{"formula": "In2GaTe2Se", "sg": "C2", "case": "I substituting for Se, 1 in 5", "xc": "PET-MAD-S 1.6 (machine-learned potential)", "energy of substitution [eV]": 0.32}